Calculated properties

formula & system & functional & remark & coverage-induced shift of the transition-state energy from its clean-surface value, both relative to the gas phase [eV] \\
\hline
the reaction MoOF* → MoF* + O* on Mo(110) precovered with 7.1 N per nm² & 1.12 nm² cell & rev-vdW-DF2 & this method missed its lab check on clean surfaces' barriers; the barrier may be too high, as the path starts above the reactants' lowest state; the saddle has no imaginary mode on a rigid slab & 0.18 \\
splitting of surface-bound CH$_{3}$CH$_{2}$OH into surface-bound CH$_{3}$CHOH and H on the ruthenium (0001) surface already carrying 1.9 ethylcyclopentadienyl ligands per square nanometer & 1.59 nm² cell & r²SCAN+rVV10//rev-vdW-DF2 & the same calculation in rev-vdW-DF2 missed its lab check on clean surfaces' barriers; it binds differently on the clean surface; the clean surface's cell may differ in width & 0.56 \\